DFT results

Calculations on AlB2-type calcium disilicide with SevenNet-0 (machine-learned potential) yield a formation energy of -0.33 eV atom⁻¹. When CaSi2 (C12, R-3m) is measured, the formation enthalpy is -151 kJ/mol (298 K).
Calculations on CoNi3Si8 (Cmmm) (+4.5% shear strain between [100] and [001]) with GFN1-xTB (tight binding) yield a total energy per atom referenced to zero strain of 0.791 meV/atom and a τ_shear of 0.369 GPa.
Calculations on LiGaO2 (Cmmm) with SevenNet-l3i5 (machine-learned potential) yield a lowest Γ-point phonon frequency excluding acoustic modes (imaginary reported as negative) of 74.28 cm⁻¹.
Calculations on Hf5ZrN6 (P2/m) (+0.5% uniaxial strain along [010]) with PET-MAD-S 1.6 (machine-learned potential) yield an average volume per atom of 11.7 Å³/atom.